DFT results

crystal; space group; case; functional; remark; result
Ru; Im-3m, No. 229; -; PET-OMat-S (machine-learned potential); doubtful: the cell is unstable against strain in DFT; "elastic constant C11 -25.22 GPa; elastic constant C12 363.0 GPa; elastic constant C44 141.2 GPa"
GaSbSe3; -; 2D sheet, +2% in-plane biaxial strain; LDA; -; vacuum work function 4.51 eV
Ba2MnVSb4; I-4m2, No. 119; under biaxial strain of +3% in the (001) plane; MACE-MPA-0 (machine-learned potential); not the ground state; V/N 31.6 Å³/atom
Zr2CN; P4/mmm, No. 123; under biaxial strain of +1.5% in the (100) plane; PBEsol; -; "lattice constant c 4.681 Å; mass density 6.909 g/cm³; average nearest-neighbor distance ⟨d_NN⟩ 2.314 Å; minimum distance from C to its nearest neighbors 2.314 Å; distance from C to its farthest first-shell neighbor 2.341 Å; lattice strain Δd/d_0 of the (100) planes -0.799 %"